Calculations on Li4TlTe3 [P4/mmm] with r2SCAN yield a cell volume per atom of 26.1 Å³ per atom.

Calculations on BaCa2Sb2 [P-3m1, trigonal] with r2SCAN yield a cell volume per atom of 39.1 Å³ per atom.